Computed values

formula & symmetry & case & functional & remark & bulk modulus [GPa] \\
\hline
MgSb2O6 & P-31m & - & MACE-MPA-0 (machine-learned potential) & - & 110 \\
CaLaPd2Si4 & Amm2 & - & PET-OMat-S (machine-learned potential) & - & 94 \\
Sr$_4$RhAg$_3$ & R$\bar{3}$m & - & HSE06 & - & 31 \\
Zr$_3$Cr$_2$Cu & Cmmm & - & PET-OMat-S (machine-learned potential) & - & 93 \\
Ni$_2$Ga$_2$Se$_5$ & P$\bar{3}$m1 & - & rVV10 & - & 46 \\
Ru$_2$Co$_5$ & R$\bar{3}$m & - & SevenNet-0 (machine-learned potential) & - & 281 \\
ordered Mg$_{0.5}$Cd$_{0.5}$Se & Amm2 & - & HSE06 & - & 26 \\
TiMn2P2 & I4/mmm & - & SevenNet-l3i5 (machine-learned potential) & doubtful: it relaxed to a cell whose proportions differ from the given one's by over 8% & 241 \\
HgScAu & P-62m & - & PET-OMat-S (machine-learned potential) & - & 93 \\
In$_2$GaAlP$_4$ & P3m1 & - & PBEsol & - & 74 \\
Bi$_4$Sc$_4$Se$_8$TeS$_3$ & Pm & - & PET-MAD-S 1.6+D3(BJ) (machine-learned potential) & - & 35 \\
TaPd & P4/nmm & - & LDA & - & 249 \\
In4Al3NSb6 & R3m & - & PET-OMat-S (machine-learned potential) & - & 43 \\
dibarium stannate & Fddd & - & MACE-MPA-0 (machine-learned potential) & - & 57 \\
Y$_2$Zn$_2$Cu & C2/m & in the La$_2$Zn$_2$Cu lattice & r²SCAN & - & 38 \\
NaTlO & Pmmn & - & PBEsol & - & 27 \\
Mo4IrRhNi2 & P4/mmm & - & HSE06 & - & 295 \\
V$_5$RuFe$_4$ & P4/mmm & - & SevenNet-l3i5 (machine-learned potential) & - & 209 \\
CoNi$_2$Al$_3$ & P4/mmm & in the CoNi$_2$Ga$_3$ lattice & SevenNet-0 (machine-learned potential) & - & 153 \\
TaAlRu & Pmma & - & r²SCAN & - & 195 \\
Ta4RhNi & I422 & - & MACE-MPA-0 (machine-learned potential) & - & 247 \\
Sr$_2$SeI$_2$ & R$\bar{3}$m & - & LDA & - & 24 \\
MnAlB & Cmmm & - & MACE-MPA-0 (machine-learned potential) & - & 186 \\
Cu$_3$W$_{13}$ & Amm2 & - & EAM (force field) & - & 242 \\
TiGa7 & Fm-3m & on the lattice of TiAl7 & r²SCAN & - & 98 \\
ZrCo$_2$Al & Pm$\bar{3}$m & - & MACE-MPA-0 (machine-learned potential) & - & 156 \\
Ag$_8$Ni & I4/mmm & - & HSE06 & - & 96 \\
CdMg$_5$Se$_6$ & P3m1 & - & HSE06 & - & 50 \\
Lu$_2$CrAlO$_6$ & P4/mmm & - & HSE06 & not the ground state & 221 \\
BiAsTe$_3$ & C2/m & - & rVV10 & - & 34 \\
MnGa$_2$S$_2$Se$_2$ & P1 & - & LC-ωPBE & - & 45 \\
Y$_5$AgSe$_8$ & I$\bar{4}$ & - & PET-MAD-S 1.6 (machine-learned potential) & - & 54 \\